formula, space group, case, method, remark, result
GaN, "P6₃mc, hexagonal", "lattice Ga atom given an initial recoil energy, wurtzite phase, primary knock-on atom with 4 N nearest neighbors, 192-atom simulation cell, T = 0 K, initial velocity along [-0.73 1 -0.27 -0.28], 43° from the vector to a nearest neighbor, aimed 1.0 Å wide of the N atom 3.6 Å ahead, one 61.6 eV recoil event", r²SCAN molecular dynamics, -, "PE at 58.05 fs, referenced to the perfect lattice 37.07 eV; PE at 85.77 fs, referenced to the perfect lattice 42.35 eV"
GaP, "F4̄3m, cubic", "lattice Ga atom given an initial recoil energy, single 18.8 eV recoil event, 4 P nearest neighbours, 144-atom supercell at 0 K, initial velocity ~3° from [100] and 53° from the vector to one of those neighbours, aimed to miss the P atom 4.2 Å ahead by 1.8 Å", r²SCAN molecular dynamics, -, "PE at 59.41 fs, referenced to the perfect lattice 10.50 eV; PE at 86.4 fs, referenced to the perfect lattice 12.35 eV; PE at 132.57 fs, referenced to the perfect lattice 13.61 eV; PE at 194.89 fs, referenced to the perfect lattice 13.65 eV; PE at 294.03 fs, referenced to the perfect lattice 12.53 eV; PE at 434.9 fs, referenced to the perfect lattice 11.13 eV"
Si₂N₂O, -, "lattice O atom given an initial recoil energy, Si2N2O-type structure (a > b > c), 2 Si neighbours, 200 atoms, 0 K, knock-on launched ≈3° from [100], 18° off the nearest bonded-neighbour direction, 0.5 Å impact parameter with the Si atom 1.6 Å ahead, single 35.7 eV recoil", RPBE on r²SCAN geometries, not checked against measurements, maximum potential energy along the trajectory relative to the perfect crystal 26.37 eV
Sb₂Te₃, -, "lattice Sb atom given an initial recoil energy, tetradymite, 6 Te neighbours, 140 atoms, 0 K, r2SCAN+rVV10 lattice, kick direction [-1 0.13 0.87 0.07], 18° off the nearest bond, impact parameter 0.9 Å at the Te atom 2.8 Å downstream, one simulation after a 32.6 eV kick", r²SCAN molecular dynamics, -, "PE at 864.06 fs, referenced to the perfect lattice 12.67 eV; PE at 1291.56 fs, referenced to the perfect lattice 9.88 eV"
InGaAs₂, -, "lattice Ga atom given an initial recoil energy, CuAu-type ordered zincblende, As_4 first-neighbour shell, 144 atoms, T = 0 K, direction about 3° from [001] and 55° to the closest bond, passing 1.9 Å from the As atom 4.6 Å ahead, one MD run with a 14.3 eV recoil", HSE06 on r²SCAN geometries, not checked against measurements, maximum potential energy along the trajectory relative to the perfect crystal 11.38 eV
HfO₂, -, "lattice O atom given an initial recoil energy, monoclinic baddeleyite, a < b < c, β = 99°, bonded to 3 Hf, 192-atom supercell at 0 K, recoil along [1 -0.98 0.34], 17° from pointing at a bonded neighbour, impact parameter 0.6 Å to the Hf atom 2.0 Å ahead, single trajectory at 42.8 eV recoil energy", PBEsol on r²SCAN geometries, not checked against measurements; the pseudopotentials are a few % off in the closest collision, maximum potential energy along the trajectory relative to the perfect crystal 31.29 eV
WSe₂, -, "lattice Se atom given an initial recoil energy, 2H, PKA with 3 W neighbours, 150 atoms, T = 0 K, r2SCAN+rVV10 lattice, ≈3° from one bond vector, heading into that neighbour, 3° from the closest bond vector, θc = 46°, passing 0.1 Å from the W atom 2.5 Å ahead, one run with E_PKA = 35.7 eV", r2SCAN, not checked against measurements, maximum potential energy along the trajectory relative to the perfect crystal 27.15 eV
WS2, -, "recoiling W atom, 2H polytype, bonded to 6 S, 150-atom cell at 0 K, at r2SCAN+rVV10's lattice, kicked along [0.69 0.31 -1 -0.51], 31° from pointing at a bonded neighbour, on a line that passes 1.2 Å from the S atom 2.1 Å ahead, one trajectory after a recoil of 17.2 eV", RPBE on r²SCAN geometries, not checked against measurements, maximum potential energy along the trajectory relative to the perfect crystal 14.11 eV
MoS₂, -, "lattice Mo atom given an initial recoil energy, 2H polytype, bonded to 6 S, 150-atom cell at 0 K, r2SCAN+rVV10 lattice, recoil about 3° off [101̄0] and 65° from a bonded neighbour, impact parameter 1.4 Å to the Mo atom 2.8 Å ahead, single trajectory at 51.4 eV recoil energy", r²SCAN molecular dynamics, -, "PE at 763.47 fs, referenced to the perfect lattice 21.81 eV; PE at 1144.77 fs, referenced to the perfect lattice 18.66 eV"
GaSb, "F4̄3m, cubic", "lattice Sb atom given an initial recoil energy, E_PKA = 15.7 eV, one run, T = 0 K, 144 atoms, CN = 4 (Ga), initial velocity ≈3° off [110] and 33° off the PKA→bonded neighbor vector, impact parameter b = 0.2 Å to Sb 4.3 Å ahead", HSE06 on r²SCAN geometries, not checked against measurements, maximum potential energy along the trajectory relative to the perfect crystal 13.81 eV
BN, "F4̄3m, cubic", "lattice B atom given an initial recoil energy, single 97.2 eV recoil along [-1 0.15 0.55] in a 184-atom cell at 0 K, 4-fold N coordination, launched 46° from the vector to a bonded neighbour, initial line of flight passing 0.7 Å from the N atom 2.9 Å ahead", PBEsol on r²SCAN geometries, not checked against measurements, maximum potential energy along the trajectory relative to the perfect crystal 77.11 eV
SiC, "P6₃mc, hexagonal", "lattice Si atom given an initial recoil energy, 4H polytype, one of its inequivalent sites, bonded to 4 C, 192-atom supercell, 0 K, PKA direction about 3° from [112̄0] and 37° from pointing at a bonded neighbour, trajectory 0.2 Å off the Si atom 3.1 Å ahead, a single simulation with 56.3 eV given to the recoil", r²SCAN molecular dynamics, -, "PE at 3.44 fs, referenced to the perfect lattice 5.95 eV; PE at 5.2 fs, referenced to the perfect lattice 10.80 eV; PE at 7.71 fs, referenced to the perfect lattice 14.46 eV; PE at 11.21 fs, referenced to the perfect lattice 26.40 eV; PE at 16.75 fs, referenced to the perfect lattice 23.86 eV; PE at 24.91 fs, referenced to the perfect lattice 29.53 eV"